Crystal & Case & Method & Remark & Harmonic frequency ω [cm-1] & Harmonic frequency of the deuterated isotopologue (D replacing H) [cm-1] \\
\hline
α-cristobalite SiO2(101) with a single-silanol density of 4.9 nm⁻² & band of the symmetric N-C stretch of CH3 bonded to N (mixed with the rock of CH3 bonded to N; Si-N stretch of N bonded to two C and Si; the higher in wavenumber of 2 such; one mode per cell) at the reacting site after the step Hf-O-H* + SiH(NMe2)3 → Hf-O-SiH(NMe2)2* + HNMe2 (earlier: HfCl4 binds at O-H and loses Cl as HCl, then H2O replaces the grafted group's Cl with OH, releasing HCl (three times)), 1.6 nm² cell & r2SCAN+rVV10 & such values missed their lab check in r2SCAN+rVV10; the product may have lower forms & 1023 & 855 \\